Calculated properties

r2SCAN+rVV10 run on scandium and hydrogen co-doped monoclinic HfO₂ (P21/c) with cation-site and anion-site dopant fractions of 3.12% and 1.56% respectively, unstressed, disorder represented by a single Hf₃₁ScO₆₃H quasirandom cell finished: average effective coordination number of H = 2.9, average bond length of H = 2.124 Å